Q: What does r2SCAN+SOC give for the Si_In defect in Ni3Sn-type Ti3In (1 in 6)?
A: The substitution energy is -1.0 eV.

Task: estimate the r2SCAN+D3(BJ) result for a sheet of Mo2S3Se (Pmc21) (3 layers).
Answer: cleavage energy 0.5 J/m2

Q: What does LDA give for the Cl_S defect in ordered ZnS0.25Se0.75 (P-43m) (1 in 4) (remark: doubtful: it includes the strain energy of another functional's geometry)?
A: The substitution energy is 1.5 eV.

Q: What does HSE give for the Ga_Zn defect in ZnNi2Se4 (I41/amd) (1 in 4)?
A: The density of states within about 0.4 eV of the Fermi level is 0.512 states/eV per atom.

Q: What does optB88-vdW give for PdNiGa (P4/nmm)?
A: The density of states within about 0.4 eV of the Fermi level is 0.635 states/eV per atom.

Task: estimate the GGA-PBEsol result for ordered Ge0.5Si0.5O2 (Pc).
Answer: volume 16 Å³/atom

Task: estimate the r²SCAN result for CaTi2WO8 (C2/m).
Answer: volume 12 Å³/atom

Task: estimate the GGA-PBEsol result for the neutral Kr_i defect in EuMg2Sb2 (P-3m1) (30-atom cell, from the pure elements).
Answer: formation energy 2.9 eV

Q: What does LDA give for the Fe_In defect in InSiTe3 (P-31m) (1 in 6) (remark: doubtful: the moment doesn't fit the electron count, so bands are partly filled on this k-mesh)?
A: The calculated gap between filled and empty levels is 0.000 eV.

Q: What does HSE give for the Zr_Ga defect (4-fold site) in β-Ga2O3 (C2/m) (1 in 12)?
A: The calculated widest gap near the Fermi level is 3.813 eV and the calculated gap between filled and empty levels is 0.000 eV.
Experimentally, undoped Ga2O3 (β, C2/m) has a band gap of 4.8 eV (298 K).

Task: estimate the HSE result for Ag2SbAlS4 (P1) (remark: doubtful: it relaxed to a cell whose proportions differ from the given one's by over 8%).
Answer: calculated widest gap near the Fermi level 2.208 eV and calculated gap between filled and empty levels 2.208 eV

Q: What does TASK give for the Y_Ca defect in CaMgVO4F (C2/c) (1 in 4)?
A: The net spin moment of the cell is 0.999 μB and the largest spin moment on one atom is 0.987 μB.